Calculated properties

Q: What does PBEsol on r²SCAN geometries give for In diffusion via vacancies in Hf (hafnium) (P63/mmc) (Hf-site substitutional–vacancy pair, vacancy also on the Hf site) (remark: the same calculation in r2SCAN missed its lab check on differences between solutes)?
A: The activation energy for diffusion including vacancy formation, thermal equilibrium vacancies is 3.24 eV and the activation energy of diffusion at a fixed vacancy concentration is 0.89 eV.

Task: estimate the DLPNO-CCSD(T)/CBS//B3LYP-D4 plus ωB97M-V/SMD solvation result for the aqueous cleavage of the Si-C bond of SiF3-CH2NH2 (a cluster model of a low-k film, as made or after a plasma) by F⁻ (3 further explicit waters, etchant at 1 mol/L, associative path) (remark: this method missed its lab check).
Answer: ΔG of the reactant complex vs. separated reactants (25 °C) 37.9 kJ/mol, ΔG of the first intermediate (adduct) vs. separated reactants at 25 °C -38.5 kJ/mol, relative free energy of TS2 at 25 °C (Si-F bond formation, separated reactants taken as zero) -6.3 kJ/mol, Gibbs free energy of the second intermediate (adduct) relative to the separated reactants at 25 °C -32.3 kJ/mol, Gibbs energy of the third transition state relative to the separated reactants (Si-C breaks and 3 H transfers, 25 °C) 78.2 kJ/mol and relative free energy of the product complex (PC) at 25 °C, with the sum of the isolated reactants set to zero -131.3 kJ/mol